DFT results

Si2GeO6 (C2); DFT (PBE); GeO2–SiO2 mixing energy (P3221 endmembers as reference) 11.64 meV atom⁻¹